PET-OMat-S (machine-learned potential) run on cubic BaFeO3 [Pm-3m], -2.4% uniaxial strain along [111] finished: strain energy = 5.364 meV/atom, applied uniaxial stress (σ > 0 for tension) = -5.580 GPa